Computed values

Formula	Symmetry	Case	Method	Remark	Result
SrCaO4	#5	+3% biaxial strain in the (001) plane	DFT-r2SCAN	-	elastic strain energy 10.29 meV per atom; average in-plane stress (tensile positive) 3.993 GPa
WCo2Ni	#123	-	DFT-HSE06	without LO-TO splitting	highest Γ-point phonon frequency 262 cm⁻¹